DFT results

| crystal | space group | case | method | remark | result |
|---|---|---|---|---|---|
| HfS2 | #227 | phosphorus incorporated on the sulfur sublattice, at the defect's most favorable μ limit | r2SCAN with HSE06 band edges | further charges may be stable | E_f(q = +3, EF = E_VBM) -0.49 eV; E_f(q = +2, EF = E_VBM) 0.64 eV; E_f(q = +1, EF = E_VBM) 1.19 eV; E_f(q = 0, EF = E_VBM) 1.78 eV; E_f(q = -1, EF = E_VBM) 2.51 eV |
| Rh4LaSr(110) surface | #216 | outermost layer half a layer of Rh, subsurface SrLaRh2 | DFT-r2SCAN | - | surface energy 1.50 J m⁻² |
| Y3Al5O12 | - | B migration by the interstitial mechanism, garnet, charge +3 | CCSD(T) embedded in RPA+ | this method missed its lab check | 3D migration barrier 1.32 eV |
| K3AsS4 | Pnma | (001) surface, ending in half a plane of S over 2 K, KS, 2 S, As, As, 2 S, KS, 2 K and 2 S | r2SCAN+rVV10 | - | displacement of surface sulfur atoms away from the middle of the slab 0.12 Å |
| Ga2AlN3 | Imm2 | C on N's site, site 4d at 0 0.16 0.76 | r2SCAN with HSE06 band edges | - | trap level Et − Ev (+/0) 0.60 eV; trap depth Ec − Et (+/0) 3.17 eV; trap level Et − Ev (0/-) 1.42 eV; trap depth Ec − Et (0/-) 2.35 eV |
| Zr4N(110) surface | #64 | outermost layer 2 Zr, subsurface N | DFT-r2SCAN | - | direction-averaged surface stress (tensile positive) 2.3 N/m |
| MgHg3S4 | P-43m | Mn on Mg's site | r2SCAN+rVV10 with HSE06 band edges | Its formation energy is below zero at every Fermi level, so either the crystal takes up this defect in bulk, or a competing phase that would limit it isn't listed | trap level Et − Ev (2+/+) 0.09 eV; trap depth Ec − Et (2+/+) 1.28 eV; trap level Et − Ev (+/0) 0.28 eV; trap depth Ec − Et (+/0) 1.08 eV |
| cubic diamond (C) | - | complex formed by a carbon interstitial and substitutional tin | DFT-r2SCAN | Sn_C–C_i(-1) may not be converged; Sn_C–C_i(-2) may not be converged | trap level Et − Ev (-/2-) 4.56 eV |
| Co2SrGe2 | #139 | dilute boron incorporated on the germanium sublattice | DFT-r2SCAN | - | enthalpy of solution at saturation 1.04 eV; volume difference relative to the pure host -7.4 Å³ per solute atom |
| Ga5P3Se3 | Pmm2 | Se on Ga's site, site 2h at 0.5 0.16 0.5, in the growth that favours it most | r2SCAN with HSE06 band edges | further charges may be stable | energy of defect formation with the Fermi level at the gap centre 2.50 eV |
| Sn2Au2Sr(100) surface | #129 | outermost layer Sn2Au2Sr, subsurface Sn2Au2Sr | DFT-r2SCAN | - | displacement of surface strontium atoms away from the middle of the slab -0.23 Å; displacement of surface gold atoms away from the middle of the slab -0.16 Å |
| CaZrS3O12 | #161 | calcium interstitial, at the defect's most favorable μ limit | r2SCAN with HSE06 band edges | further charges may be stable | E_f(q = +2, EF = E_VBM) -3.50 eV; E_f(q = +1, EF = E_VBM) 0.88 eV; E_f(q = 0, EF = E_VBM) 6.72 eV |